Simulation summary

- tetragonal WRu₃Cu₂ (P4/mmm, tetragonal): r2SCAN resistivity times mean free path, ρλ (along c) 11.01 10⁻¹⁶ Ω m²
- hexagonal VIr₃ (P6₃/mmc, hexagonal): HSE06 (remark: doubtful) density of states within about 0.2 eV of the Fermi level 0.293 states/eV per atom